First-principles data

A free-standing 2D crystal of Mg2SiSe6S (ε_biax = -1.5% in plane) was studied in DFT (PBE) (remark: doubtful: the cells may differ in a second way, such as a distortion that only some of them made, so their differences needn't come from the stated change), where its mean distance to the closest neighbouring atom equals 2.350 Å, its thickness between the outermost atoms equals 3.433 Å, its shortest bond length from Si to its first coordination sphere equals 2.253 Å and its maximum distance from Si to its first-shell neighbors equals 2.352 Å. ordered MgS0.5Se0.5 (P4/mmm) (uniaxial ε_[110] = +1.5%, ε_⊥ = 0) was studied in DFT (PBEsol), where its mean distance to the closest neighbouring atom equals 2.658 Å, its shortest bond length from Se to its first coordination sphere equals 2.658 Å and its maximum distance from Se to its first-shell neighbors equals 2.700 Å.